Simulation summary

Formula; Case; Functional; Shortest distance from the molecule's Mo to the surface's H [Å]; Net Bader charge of the adsorbed molecule [e]
TiN(111), with a full layer of O in the places of the next N, and H on one O in three; Mo(C6H6)2 adsorbed, 0.93 nm² cell; r2SCAN+rVV10; 2.94; 0.17